Within PET-OMat-S (machine-learned potential), tetragonal Y$_2$GaN$_3$ [I4/mmm] is found to have a lowest optical phonon at the zone centre (negative if imaginary) of -245.2 cm⁻¹. orthorhombic GeSi$_2$O$_6$ [C222] was studied in HSE06@PBE, where its theoretical band gap equals 6.42 eV. Within WC, AuCu3-type ScIn3 [Pm-3m] (on the lattice of YIn3) (remark: doubtful) is found to have a mean Fermi velocity of 5.832 10⁵ m/s. Within PBE, VNb2CN2 [I4mm] (remark: doubtful) is found to have a Drude plasma energy (along c) of 4.270 eV and a resistivity times mean free path, ρλ (along c) of 11.29 10⁻¹⁶ Ω m². A two-dimensional (2D) nanosheet of ordered InTe$_{0.5}$Se$_{0.5}$ was studied in PET-OMat-S (machine-learned potential), where its lowest optical phonon at the zone centre (negative if imaginary) equals 33.44 cm⁻¹. Within LDA, rhombohedral AlB$_2$N$_3$ [R32] (remark: doubtful: it includes the strain energy of another functional's geometry) is found to have a formation energy of -0.99 eV per atom. Within PBE+D3(BJ), TaWS2Se2 [P3m1] (+0.5% biaxial strain in the (0001) plane) (remark: doubtful) is found to have a density of states within about 0.4 eV of the Fermi level of 0.344 states/eV per atom. Mo4Se3S5 [Cm] (-3.6% biaxial strain in the (100) plane, other dimensions held) was studied in r2SCAN+D3(BJ), where its theoretical band gap equals 1.03 eV. monoclinic ordered Na$_{0.5}$Li$_{0.5}$AlO$_2$ [Pc] (biaxially strained by -1% in the (100) plane) was studied in PBE, where its volume equals 11.5 Å³ per atom. Within PBEsol, monoclinic CoAu$_2$Cu [C2/m] (biaxially strained by +1% in the (100) plane) is found to have a volume of 14.5 Å³ per atom. trigonal Al$_3$P$_2$As [P3m1] was studied in r²SCAN (remark: doubtful: it includes the strain energy of another functional's geometry), where its formation energy equals -0.71 eV per atom. monoclinic ordered CdS$_{0.6}$Se$_{0.4}$ [Cm] (biaxially strained by +3% in the (001) plane) was studied in PBE, where its theoretical band gap equals 0.62 eV. cubic Ni$_3$Al$_7$ [Im$\bar{3}$m] was studied in LDA, where its formation energy equals -0.50 eV per atom. aktashite (Cu$_6$Hg$_3$As$_4$S$_{12}$) (under uniaxial strain of -1.5% in the [0001] direction) was studied in PBEsol, where its energy relative to the unstrained cell equals 1.191 meV/atom and its uniaxial stress, positive in tension equals -1.270 GPa. Within r²SCAN, monoclinic TiTa$_2$NbN$_4$ [P2/m] (pressure: 1.5 GPa) is found to have a volume of 10.4 Å³ per atom. Within GFN1-xTB (tight binding), trigonal ordered Si$_{0.5}$Ge$_{0.5}$ [P3m1] (biaxially strained by +1% in the (10$\bar{1}$0) plane) is found to have a theoretical smallest direct gap of 0.583 eV.